According to r2SCAN+rVV10, the (511) monoclinic ScBiS2 surface in C2/c, #15 has a surface energy of 0.6 J/m2. According to DFT-r2SCAN, the (10-10) surface of HfNi6Si4 in P-6m2 (no spin) has a surface energy of 2.1 J/m2. At the r2SCAN+rVV10 level, the (001) surface of K3NaSe2 in P21/m shows a surface energy of 0.4 J/m2. At the DFT-r2SCAN level, the (101) tetragonal Ga11ZnHf4 surface in P4mm, #99 shows a surface energy of 1.4 J/m2. According to DFT-r2SCAN, the (013) orthorhombic KSbTeO6 surface in Imma, #74 (remark: may be polar) has a surface energy of 1.2 J/m2. At the DFT-r2SCAN level, the (100) monoclinic GeSiTe3 surface in P21/c, #14 shows a surface energy of 0.0 J/m2. According to DFT-r2SCAN, the (112) tetragonal Ga3Nb5 surface in I4/mcm, #140 has a surface energy of 2.3 J/m2. At the DFT-r2SCAN level, the (21-32) surface of Zr5Sn3N in P63/mcm shows a surface energy of 1.6 J/m2.